DFT results

Sn<sub>4</sub>CuAu<sub>3</sub> (space group P2/m, #10) was studied in DFT-PBEsol, where its near-Fermi-level density of states (DOS, window half-width ≈ 0.2 eV) equals 0.353 states/eV per atom.
Within DFT-PBEsol, Hg<sub>2</sub>P<sub>3</sub> (space group C2/m, #12) is found to have a volume of 23 Å^3/atom.